Calculated properties

* amorphous InGaZnO4 of low density (5.24 g/cm³), In atom (neighbours O at 2.05, 2.07 and 2.14 Å; nearest metal Zn at 3.25 Å; 3.18 Å from the defect) with the most spin in its sphere at an O vacancy holding one H (charge 0; as H on metal; the missing O was bonded to 2 Ga and 2 Zn; nearest metals Ga at 1.7 Å, Zn at 2.5 Å, Ga at 2.9 Å, In at 3.3 Å and Zn at 3.5 Å): LAK on r2SCAN geometries (remark: a learned potential made the glass; this form is never the stable one in HSE06) spin-up minus spin-down s-electron count in the atomic PAW sphere 0.188 electrons, p component of the local spin magnetization in the PAW sphere 0.107 electrons, spin-up minus spin-down d occupation in the atom's PAW sphere -0.007 electrons
* aluminum nitride (AlN) [P6_3mc, No. 186], struck Al lattice atom, wurtzite-type, 192-atom supercell at 0 K, one trajectory, recoil atom 4-fold coordinated by N, launched with 51.4 eV along [-0.51 0.89 -0.38 -1], 42° from head-on with a bonding partner, N atom 4.3 Å along the launch line and 0.5 Å off it: r2SCAN molecular dynamics E_pot(t = 35.64 fs) − E_pot(perfect crystal) 28.41 eV, E_pot(t = 54.31 fs) − E_pot(perfect crystal) 35.15 eV, E_pot(t = 81.29 fs) − E_pot(perfect crystal) 33.22 eV, E_pot(t = 120.12 fs) − E_pot(perfect crystal) 31.04 eV, E_pot(t = 181.94 fs) − E_pot(perfect crystal) 27.54 eV, E_pot(t = 271.56 fs) − E_pot(perfect crystal) 22.97 eV
* Si3Ge (space group P-4m2) with 4.17% of the Si atoms replaced by B (1.5×10²¹ cm⁻³), ordered alloy, periodic array of neutral dopants, site beside 4 Si, at the undoped r2SCAN lattice, a competing form, moved to the site beside 2 Si and 2 Ge, site symmetry mm2: r2SCAN meta-GGA (remark: not checked against measurements) energy relative to the preferred configuration with -42m site symmetry 0.120 eV, mean NN distance d_NN of B 2.125 Å, smallest first-neighbour distance around boron 2.094 Å, longest bond length around B 2.156 Å, displacement of the B atom from its ideal lattice site 0.02 Å
* Al(CH3)Cl* → AlCl* + CH3* on Al-terminated Al3Ta(110): RPBE//rev-vdW-DF2 (remark: this method puts whole depositions too far uphill) energy of reaction with all species adsorbed separately 0.61 eV